Crystal  Case  Functional  Remark  Result
Zn-doped GaSb (F-43m, 2.7×10²⁰ cm⁻³, 1.56% of Ga sites substituted)  periodically repeated neutral impurity, at the pure host's r2SCAN+rVV10 lattice constants, SOC not included  r²SCAN  not checked against measurements  energy of the L valley above the CBM (undoped) 0.194 eV; Δ(E_L − E_c) of the L conduction valley on doping -0.006 eV; height of the valley at 0.81 of the Γ-to-X distance above the bottom of the conduction band in the pure host 0.558 eV; change from undoped to doped in the band-edge-referenced energy of the conduction valley 0.81 of the way from the zone centre to X -0.008 eV
C-doped GaSb (F-43m, 2.7×10²⁰ cm⁻³, 1.56% of Ga sites substituted)  periodically repeated neutral impurity, at the pure host's r2SCAN+rVV10 lattice constants, SOC not included  LAK on r2SCAN geometries  not checked against measurements  energy of the L valley above the CBM (undoped) 0.129 eV; height of the valley at 0.81 of the Γ-to-X distance above the bottom of the conduction band in the pure host 0.464 eV
AlSb (F-43m) with Zn on 3.12% of the Al sites (5.4×10²⁰ cm⁻³)  periodic array of neutral dopants, at the undoped r2SCAN+rVV10 lattice, no spin-orbit coupling  HSE06 on r2SCAN geometries  not checked against measurements  energy of the L valley above the CBM (undoped) 0.191 eV; Δ(E_L − E_c) of the L conduction valley on doping -0.003 eV; Γ-valley offset from the conduction band edge in the undoped material 0.527 eV; change from undoped to doped in the band-edge-referenced energy of the conduction valley at k = 0 -0.006 eV
Mg-doped GaP (F-43m, 7.7×10²⁰ cm⁻³, 3.12% of Ga sites substituted)  neutral dopants in a periodic supercell, undoped r2SCAN lattice parameters, without SOC  TASK on r2SCAN geometries  not checked against measurements  energy of the L valley above the CBM (undoped) 0.232 eV; Δ(E_L − E_c) of the L conduction valley on doping -0.009 eV; Γ-valley offset from the conduction band edge in the undoped material 0.797 eV; change from undoped to doped in the band-edge-referenced energy of the conduction valley at k = 0 0.020 eV
GaAs (F-43m) with Cl on 3.12% of the As sites (6.9×10²⁰ cm⁻³)  periodic array of neutral dopants, at the undoped r2SCAN lattice, site symmetry mm2, no spin-orbit coupling  TASK on r2SCAN geometries  not checked against measurements  energy of the L valley above the CBM (undoped) 0.337 eV; Δ(E_L − E_c) of the L conduction valley on doping -0.091 eV
SiGe (space group F-43m) doped with Mn to 1.5×10²¹ cm⁻³ (6.25% substitution of Ge)  atomically ordered alloy, neutral dopants on a regular lattice, r2SCAN cell of the dopant-free crystal, SOC off  HSE06 on r2SCAN geometries  not checked against measurements; its carriers are neither clearly free nor bound  energy of the L valley above the CBM (undoped) 0.426 eV
Ca-doped GaAs (F-43m, 3.4×10²⁰ cm⁻³, 1.56% of Ga sites substituted)  neutral dopants in a periodic supercell, undoped r2SCAN lattice parameters, without SOC  TASK on r2SCAN geometries  not checked against measurements  energy of the L valley above the CBM (undoped) 0.338 eV; Δ(E_L − E_c) of the L conduction valley on doping 0.003 eV
ZnTe (F-43m) with Cl on 1.56% of the Te sites (2.8×10²⁰ cm⁻³)  periodic array of neutral dopants, at the undoped r2SCAN+rVV10 lattice, no spin-orbit coupling  r²SCAN  not checked against measurements  energy of the L valley above the CBM (undoped) 0.355 eV; Δ(E_L − E_c) of the L conduction valley on doping 0.182 eV
SiGe (space group F-43m) doped with Zn to 1.5×10²¹ cm⁻³ (6.25% substitution of Ge)  atomically ordered alloy, neutral dopants on a regular lattice, r2SCAN cell of the dopant-free crystal, SOC off  LAK on r2SCAN geometries  not checked against measurements  energy of the L valley above the CBM (undoped) 0.451 eV; Δ(E_L − E_c) of the L conduction valley on doping 0.037 eV
SiGe (F-43m) with Zn on 1.56% of the Ge sites (3.7×10²⁰ cm⁻³)  ordered alloy, periodic array of neutral dopants, at the undoped r2SCAN lattice, no spin-orbit coupling  TASK on r2SCAN geometries  not checked against measurements  energy of the L valley above the CBM (undoped) 0.541 eV; Δ(E_L − E_c) of the L conduction valley on doping -0.007 eV